Compound; Symmetry; System; Theory; Remark; Result
Ti2Pt2Co3Cu; Pm; -; EAM (force field); -; "v_t (polycrystal) 1.948 km s⁻¹; Debye temperature from elastic wave velocities 275.7 K"
YHfNi; P4/nmm; neutral V(Y) defect, 24-atom cell; r²SCAN; -; displacement d_max of the most displaced host atom 0.232 angstrom
Sc2FePt; P4/mmm; -; PET-OMat-S (machine-learned potential); without LO-TO splitting; highest-frequency Γ mode without LO–TO splitting 319 cm^-1
V3Cr; P4/mmm; -; r²SCAN; -; average volume per atom 12.7 Å³/atom
Si4CGe3; I-42m; -; HSE12s+SOC; -; calculated bandgap 0.74 eV
Na3GaI4; I4/mmm; (100) surface, 6.4 Å film; HSE12; -; calculated smallest direct gap 3.769 eV
Sn5Ge11; Cm; P(Sn) defect (site 1 of 5), 1 in 15; r²SCAN; -; electronic DOS in a window of about ±0.4 eV centered on the Fermi energy 0.117 states/eV per atom
In3AlAs4; P3m1; (11-20) slab, 6.3 Å film; HISS; -; calculated bandgap 1.82 eV
TaWS2Se2; R3m; Br(Se) defect (next to 3 W), 1 in 8; HSE06+D3(BJ); doubtful: the average over energy may be far from the value at the Fermi level itself, and can even change the other way; electronic DOS in a window of about ±0.4 eV centered on the Fermi energy 0.209 states/eV per atom
YCuF6; R-3; Cd(Cu) defect, 1 in 4; HSE; -; "calculated largest gap near E_F 4.805 eV; calculated ε(lowest unoccupied) − ε(highest occupied) 0.563 eV; net spin magnetisation per cell 7 μ_B; largest atomic spin magnetic moment 1.263 μ_B"
GaSiO3; P-31m; (11-20) slab, 4.7 Å film; HSE; -; "average nearest-neighbor distance 1.721 angstrom; distance between the top and bottom atomic planes of the slab 4.247 angstrom; shortest interatomic distance d_min 1.636 angstrom"
YWC2; Pnma; (110) slab, 5.8 Å film; r²SCAN; -; electronic DOS in a window of about ±0.2 eV centered on the Fermi energy 0.320 states/eV per atom